DFT results

TiZnGaAl in Pmmm by r2SCAN meta-GGA => resistivity at 300 K 7 μΩ cm
Ag6SiO8Se in I41/amd, no. 141, free holes by HSE06 with spin–orbit coupling => Seebeck coefficient at 300 K (doping 1e+18 per cm³) 519 μV/K, Seebeck coefficient at 300 K (doping 1e+19 per cm³) 323 μV/K, Seebeck coefficient at 300 K (doping 1e+20 per cm³) 143 μV/K, Seebeck coefficient at 300 K (doping 1e+21 per cm³) 25 μV/K
Sc2S3 in Fddd, no. 70 by r2SCAN meta-GGA => mean linear thermal expansion (1000 K) 11.9 ppm/K, mean linear thermal expansion (1300 K) 11.9 ppm/K
AlNiLa2O6 in C2/m, no. 12 by r2SCAN+U => vibrational free energy (50 K) 63 meV/atom, vibrational free energy (100 K) 61 meV/atom, vibrational free energy (200 K) 52 meV/atom, vibrational free energy (298 K) 35 meV/atom, vibrational free energy (600 K) -53 meV/atom, vibrational free energy (1000 K) -226 meV/atom
Fe2MnF6 in P42/mnm, no. 136 by r2SCAN+U and HSE06 => electronic permittivity 2.36, ionic permittivity 4.75, refractive index 1.54, birefringence 0.015, reflectance below the gap 0.045, electronic polarisability 8.41 Å³ per formula unit
InY3O6 in Cmc21, no. 36 by r2SCAN meta-GGA (remark: signs depend on the cell's orientation) => piezoelectric strain coefficient (d15) 4.7 pC/N, piezoelectric strain coefficient (d24) 12.1 pC/N, piezoelectric strain coefficient (d31) -3.6 pC/N, piezoelectric strain coefficient (d32) 7.4 pC/N, piezoelectric strain coefficient (d33) 0.7 pC/N
Cd3HgTe4 in I-42m, no. 121 by r2SCAN+rVV10 => mean on site force constant (Hg) 62 N/m, mean on site force constant (Cd) 76 N/m, mean on site force constant (Te) 105 N/m
Sn2CaO5 in Cmcm, no. 63, free holes by r2SCAN with spin–orbit coupling => Seebeck coefficient at 900 K (doping 1e+18 per cm³) 835 μV/K, Seebeck coefficient at 900 K (doping 1e+19 per cm³) 636 μV/K, Seebeck coefficient at 900 K (doping 1e+20 per cm³) 438 μV/K, Seebeck coefficient at 900 K (doping 1e+21 per cm³) 240 μV/K